Q: What does HSE06 on r²SCAN geometries give for an O atom (bonded to 2 In and 2 Zn; 3.50 Å from the defect) at an O vacancy (charge +2; the missing O was bonded to 2 In and 1 Zn; nearest metals In at 2.4 Å, Zn at 2.6 Å, In at 2.8 Å, In at 3.0 Å and In at 3.1 Å) in amorphous In-Zn-O with In:Zn = 2:1 (remark: such values missed their lab check; a learned potential made the glass)?
A: The ¹⁷O QCC (C_Q) is 2.32 MHz.

Task: estimate the HSE06 on r²SCAN geometries result for an O atom (bonded to 1 In and 3 Zn; 3.29 Å from the defect) at an O vacancy (charge 0; the missing O was bonded to 1 In and 3 Zn; nearest metals Zn at 1.7 Å, In at 1.8 Å, Zn at 2.1 Å, Zn at 2.2 Å and Zn at 3.2 Å) in amorphous In-Zn-O with In:Zn = 1:5 (remark: such values missed their lab check; a learned potential made the glass; includes a lasting rearrangement of the glass).
Answer: ¹⁷O QCC (C_Q) -2.14 MHz

Task: estimate the HSE06 on r²SCAN geometries result for an O atom (bonded to 2 Ga and 1 Zn; to 3 Ga without the defect; 3.49 Å from the defect) at interstitial H (charge +1; as a hydroxyl; nearest metals Ga at 2.4 Å, Zn at 2.5 Å, Zn at 2.5 Å, Ga at 2.6 Å and Ga at 2.8 Å) in amorphous Ga-Zn oxide (Ga:Zn = 5:1) (remark: such values missed their lab check; a learned potential made the glass).
Answer: ¹⁷O QCC (C_Q) 3.38 MHz

Task: estimate the r²SCAN result for an O atom (bonded to 3 In and 1 Zn; 3.68 Å from the defect) at interstitial H (charge -1; as a hydroxyl; nearest metals In at 2.6 Å, In at 3.0 Å, In at 3.0 Å, In at 3.3 Å and In at 3.3 Å) in amorphous In-Zn-O with In:Zn = 5:1 (remark: such values missed their lab check; a learned potential made the glass; the structure isn't a minimum in HSE06; it may ionize in a larger cell; metals trap two of the electrons, and in HSE06 such forms are almost never as stable as charge +1; includes a lasting rearrangement of the glass).
Answer: ¹⁷O QCC (C_Q) -2.95 MHz and EFG asymmetry parameter η 0.16

Task: estimate the LAK on r²SCAN geometries result for an O atom (neighbours Ga at 1.85 Å (which has 5 O), Ga at 1.91 Å (3 O), In at 2.12 Å (6 O); 2.61 Å from the defect) at an O vacancy holding one H (charge -1; as H on metal; the missing O was bonded to 2 Ga; nearest metals Ga at 1.4 Å, Ga at 1.7 Å, Ga at 2.6 Å, In at 2.9 Å and In at 3.5 Å) in amorphous In-Ga-O with In:Ga = 1:2 (remark: such values missed their lab check; a learned potential made the glass; metals trap two of the electrons, and in HSE06 such forms are almost never as stable as charge +1).
Answer: ¹⁷O QCC (C_Q) 4.49 MHz and EFG asymmetry parameter η 0.42

Q: What does HSE06 on r²SCAN geometries give for an O atom (bonded to 3 In at 2.06 to 2.17 Å) in In2O3 in the amorphous state (defect-free, quenched sample 6) (remark: such values missed their lab check; a learned potential made the glass)?
A: The ¹⁷O QCC (C_Q) is 5.04 MHz.

Task: estimate the r²SCAN result for an O atom (bonded to 1 Ga and 3 Zn; 3.42 Å from the defect) at interstitial H (charge -1; as a hydroxyl; nearest metals Zn at 2.3 Å, Zn at 2.4 Å, Ga at 2.6 Å, Zn at 2.6 Å and In at 3.0 Å) in amorphous indium gallium zinc oxide with an atomic ratio of In:Ga:Zn = 1:3:6 (remark: such values missed their lab check; a learned potential made the glass; metals trap two of the electrons, and in HSE06 such forms are almost never as stable as charge +1; includes a lasting rearrangement of the glass; the sign means little, as η is near 1).
Answer: ¹⁷O QCC (C_Q) -3.47 MHz and EFG asymmetry parameter η 0.97

Task: estimate the HSE06 on r²SCAN geometries result for an O atom (bonded to 2 In, 1 Ga and 1 Zn; 3.88 Å from the defect) at interstitial H (charge -1; as H on metal; nearest metals Zn at 1.7 Å, Zn at 1.8 Å, Ga at 3.1 Å, Zn at 3.1 Å and Ga at 3.2 Å) in amorphous indium gallium zinc oxide with an atomic ratio of In:Ga:Zn = 3:2:1 (remark: such values missed their lab check; a learned potential made the glass; usually not the lowest form at this charge).
Answer: ¹⁷O QCC (C_Q) -2.82 MHz

Task: estimate the HSE06 on r²SCAN geometries result for an O atom (bonded to 1 In and 3 Zn at 1.93 to 2.21 Å) in amorphous indium gallium zinc oxide with an atomic ratio of In:Ga:Zn = 2:1:3 (defect-free, quenched sample 6) (remark: such values missed their lab check; a learned potential made the glass).
Answer: ¹⁷O QCC (C_Q) 4.04 MHz

Task: estimate the HSE06 on r²SCAN geometries result for an O atom (bonded to 3 Ga; 3.53 Å from the defect) at interstitial H (charge -1; as a hydroxyl; nearest metals Ga at 2.2 Å, Ga at 2.3 Å, Ga at 2.3 Å, Ga at 2.6 Å and Ga at 2.7 Å) in amorphous In-Ga-O with In:Ga = 1:5 (remark: such values missed their lab check; a learned potential made the glass; metals trap two of the electrons, and in HSE06 such forms are almost never as stable as charge +1; includes a lasting rearrangement of the glass).
Answer: ¹⁷O QCC (C_Q) 5.01 MHz

Task: estimate the HSE06 on r²SCAN geometries result for an O atom (bonded to 1 Ga and 3 Zn; 3.42 Å from the defect) at an O vacancy with one H 4.0 Å away (charge -1; as H on metal; the missing O was bonded to 1 Ga and 2 Zn; the metals nearest to the vacant site are Zn at 1.4 Å, Zn at 1.7 Å, Ga at 2.1 Å, Ga at 3.1 Å and Zn at 3.2 Å) in amorphous Ga-Zn oxide (Ga:Zn = 1:2) (remark: such values missed their lab check; a learned potential made the glass; metals trap two of the electrons, and in HSE06 such forms are almost never as stable as charge +1).
Answer: ¹⁷O QCC (C_Q) -4.02 MHz

Task: estimate the r²SCAN result for an O atom (bonded to 2 Ga and 1 Zn at 1.82 to 2.02 Å) in amorphous Ga-Zn oxide (Ga:Zn = 1:1) (defect-free, quenched sample 7) (remark: such values missed their lab check; a learned potential made the glass).
Answer: ¹⁷O QCC (C_Q) 4.91 MHz and EFG asymmetry parameter η 0.27

Task: estimate the r²SCAN result for an O atom (bonded to 3 Ga; 2.58 Å from the defect) at an O vacancy (charge +2; the missing O was bonded to 3 Ga; nearest metals Ga at 1.6 Å, Ga at 2.1 Å, Ga at 2.2 Å, Ga at 3.1 Å and Ga at 3.3 Å) in Ga2O3 in the amorphous state (remark: such values missed their lab check; a learned potential made the glass; includes a lasting rearrangement of the glass).
Answer: ¹⁷O QCC (C_Q) 5.23 MHz and EFG asymmetry parameter η 0.21

Task: estimate the r²SCAN result for an O atom (bonded to 2 In and 1 Ga at 1.81 to 2.12 Å) in amorphous In-Ga-O with In:Ga = 2:1 (defect-free, quenched sample 3) (remark: such values missed their lab check; a learned potential made the glass).
Answer: ¹⁷O QCC (C_Q) 5.36 MHz and EFG asymmetry parameter η 0.63

Q: What does HSE06 on r²SCAN geometries give for an O atom (bonded to 2 In and 2 Ga; 2.46 Å from the defect) at an O vacancy holding two H (charge +2; as one H on metal and a hydroxyl; the missing O was bonded to 3 In and 1 Ga; nearest metals Ga at 2.0 Å, In at 2.1 Å, In at 2.2 Å, In at 2.4 Å and In at 3.6 Å) in amorphous In-Ga oxide (In:Ga = 3:1) (remark: such values missed their lab check; a learned potential made the glass; the sign means little, as η is near 1)?
A: The ¹⁷O QCC (C_Q) is 3.43 MHz.

Q: What does LAK on r²SCAN geometries give for an O atom (bonded to 1 Ga and 2 Zn; 2.99 Å from the defect) at two interstitial H from a split H2 (charge 0; as one H on metal and a hydroxyl; the metals nearest to either H are Zn at 1.7 Å, Zn at 1.7 Å, Zn at 2.3 Å, Ga at 2.4 Å and Ga at 2.6 Å) in amorphous InGaZnO4 of low density (5.53 g/cm³) (remark: such values missed their lab check; a learned potential made the glass)?
A: The ¹⁷O QCC (C_Q) is 4.43 MHz.

Task: estimate the HSE06 on r²SCAN geometries result for an O atom (bonded to 3 In; 3.32 Å from the defect) at an O vacancy (charge +2; the missing O was bonded to 2 In and 2 Zn; nearest metals Zn at 2.2 Å, In at 2.3 Å, In at 2.5 Å, Zn at 2.5 Å and In at 3.4 Å) in amorphous In-Ga-Zn oxide (In:Ga:Zn = 10:1:1) (remark: such values missed their lab check; a learned potential made the glass).
Answer: ¹⁷O QCC (C_Q) 4.84 MHz

Q: What does LAK on r²SCAN geometries give for an O atom (bonded to 3 In; 3.87 Å from the defect) at interstitial H (charge -1; as H on metal; nearest metals In at 1.8 Å, Zn at 1.9 Å, Ga at 2.7 Å, Zn at 2.8 Å and In at 3.6 Å) in amorphous indium gallium zinc oxide with an atomic ratio of In:Ga:Zn = 2:1:2 (remark: such values missed their lab check; a learned potential made the glass; usually not the lowest form at this charge; includes a lasting rearrangement of the glass)?
A: The ¹⁷O QCC (C_Q) is 3.99 MHz.

Q: What does HSE06 on r²SCAN geometries give for an O atom (bonded to 4 In at 2.12 to 2.28 Å) in amorphous indium gallium zinc oxide with an atomic ratio of In:Ga:Zn = 5:1:3 (defect-free, quenched sample 6) (remark: such values missed their lab check; a learned potential made the glass)?
A: The ¹⁷O QCC (C_Q) is 2.05 MHz.

Task: estimate the HSE06 on r²SCAN geometries result for an O atom (bonded to 1 In, 1 Ga and 1 Zn at 1.81 to 2.10 Å) in amorphous indium gallium zinc oxide with an atomic ratio of In:Ga:Zn = 2:1:1 (defect-free, quenched sample 8) (remark: such values missed their lab check; a learned potential made the glass).
Answer: ¹⁷O QCC (C_Q) 5.42 MHz

Q: What does HSE06 on r²SCAN geometries give for an O atom (bonded to 3 Ga; to 1 In and 2 Ga without the defect; 3.26 Å from the defect) at an O vacancy holding one H (charge -1; as H on metal; the missing O was bonded to 1 In, 1 Ga and 1 Zn; nearest metals Ga at 1.7 Å, In at 2.0 Å, Zn at 2.2 Å, Ga at 3.2 Å and Ga at 3.7 Å) in amorphous indium gallium zinc oxide with an atomic ratio of In:Ga:Zn = 1:4:1 (remark: such values missed their lab check; a learned potential made the glass; metals trap two of the electrons, and in HSE06 such forms are almost never as stable as charge +1)?
A: The ¹⁷O QCC (C_Q) is 6.47 MHz.

Q: What does r²SCAN give for an O atom (bonded to 2 Ga and 1 Zn; 3.99 Å from the defect) at interstitial H (charge -1; as a hydroxyl; nearest metals Ga at 2.5 Å, Ga at 2.5 Å, Ga at 2.6 Å, Ga at 3.0 Å and Ga at 3.1 Å) in amorphous Ga-Zn oxide (Ga:Zn = 2:1) (remark: such values missed their lab check; a learned potential made the glass; metals trap two of the electrons; includes a lasting rearrangement of the glass)?
A: The ¹⁷O QCC (C_Q) is 4.75 MHz and the EFG asymmetry parameter η is 0.72.

Q: What does r²SCAN give for an O atom (bonded to 1 Ga and 2 Zn; 3.21 Å from the defect) at an O vacancy holding one H (charge +1; as H on metal; the missing O was bonded to 2 Ga and 1 Zn; nearest metals Ga at 1.8 Å, Zn at 2.2 Å, Ga at 2.9 Å, Zn at 3.1 Å and Zn at 3.2 Å) in amorphous indium gallium zinc oxide with an atomic ratio of In:Ga:Zn = 1:1:2 (remark: such values missed their lab check; a learned potential made the glass; includes a lasting rearrangement of the glass)?
A: The ¹⁷O QCC (C_Q) is 4.55 MHz and the EFG asymmetry parameter η is 0.34.

Q: What does r²SCAN give for an O atom (bonded to 2 Ga and 1 Zn; 2.92 Å from the defect) at interstitial H (charge -1; as H on metal; nearest metals Zn at 1.6 Å, Zn at 1.8 Å, In at 2.6 Å, Ga at 3.1 Å and Ga at 3.4 Å) in amorphous In-Ga-Zn oxide (In:Ga:Zn = 2:3:1) (remark: such values missed their lab check; a learned potential made the glass; usually not the lowest form at this charge; includes a lasting rearrangement of the glass)?
A: The ¹⁷O QCC (C_Q) is 3.64 MHz and the EFG asymmetry parameter η is 0.67.

Task: estimate the LAK on r²SCAN geometries result for an O atom (bonded to 2 In and 2 Zn; 3.76 Å from the defect) at interstitial H (charge +1; as a hydroxyl; nearest metals Zn at 2.4 Å, Zn at 2.4 Å, Zn at 2.5 Å, Zn at 2.6 Å and In at 2.6 Å) in amorphous In-Zn oxide (In:Zn = 1:2) (remark: such values missed their lab check; a learned potential made the glass).
Answer: ¹⁷O QCC (C_Q) 2.47 MHz

Q: What does LAK on r²SCAN geometries give for an O atom (bonded to 3 In; 2.80 Å from the defect) at an O vacancy holding two H (charge 0; as two H on metals; the missing O was bonded to 1 In and 2 Ga; nearest metals Ga at 2.0 Å, Ga at 2.2 Å, In at 2.7 Å, In at 3.4 Å and In at 3.6 Å) in amorphous indium gallium zinc oxide with an atomic ratio of In:Ga:Zn = 3:1:1 (remark: such values missed their lab check; a learned potential made the glass)?
A: The ¹⁷O QCC (C_Q) is 3.96 MHz.

Q: What does r²SCAN give for an O atom (bonded to 2 Ga and 1 Zn; 3.98 Å from the defect) at interstitial H (charge +1; as a hydroxyl; nearest metals Ga at 2.4 Å, Zn at 2.6 Å, Ga at 2.7 Å, Ga at 3.3 Å and In at 3.4 Å) in amorphous indium gallium zinc oxide with an atomic ratio of In:Ga:Zn = 1:2:1 (remark: such values missed their lab check; a learned potential made the glass)?
A: The ¹⁷O QCC (C_Q) is 5.24 MHz and the EFG asymmetry parameter η is 0.59.

Q: What does HSE06 on r²SCAN geometries give for an O atom (bonded to 1 In and 3 Zn; to 2 In and 2 Zn without the defect; 2.68 Å from the defect) at an O vacancy (charge +2; the missing O was bonded to 4 Zn; nearest metals Zn at 1.5 Å, Zn at 1.9 Å, Zn at 2.8 Å, Zn at 2.9 Å and Zn at 3.0 Å) in amorphous In-Zn-O with In:Zn = 1:3 (remark: such values missed their lab check; a learned potential made the glass; includes a lasting rearrangement of the glass)?
A: The ¹⁷O QCC (C_Q) is -3.10 MHz.

Q: What does LAK on r²SCAN geometries give for an O atom (bonded to 1 In, 1 Ga and 1 Zn; to 2 In and 1 Ga without the defect; 1.99 Å from the defect) at an O vacancy (charge +2; the missing O was bonded to 2 In, 1 Ga and 1 Zn; nearest metals Zn at 2.2 Å, Ga at 2.3 Å, In at 2.5 Å, In at 2.5 Å and Ga at 3.2 Å) in amorphous indium gallium zinc oxide with an atomic ratio of In:Ga:Zn = 4:1:1 (remark: such values missed their lab check; a learned potential made the glass; includes a lasting rearrangement of the glass; the sign means little, as η is near 1)?
A: The ¹⁷O QCC (C_Q) is -4.69 MHz.